* Ba2 Cu1 F2 O2 in I4/mmm, #139: r2SCAN average phonon frequency of the Ba atoms 110 cm-1, average phonon frequency of the Cu atoms 217 cm-1, average phonon frequency of the O atoms 356 cm-1, average phonon frequency of the F atoms 174 cm-1
* Bi2ZnCoO6 in R3: r2SCAN+U first moment of the normalized phonon density of states 303 cm-1, T<sub>D</sub> derived from the average phonon frequency 581 K, largest gap in the vibrational density of states (VDOS) 25 cm-1, zero-point vibrational energy (ZPVE) 56.3 meV atom⁻¹, mass-specific isochoric heat capacity at 298 K 0.319 J/(g K)